DFT results

Crystal  Space group  System  Method  Work function [eV]
NiCd3  P42/mnm  (102) surface, no spin  r²SCAN  3.93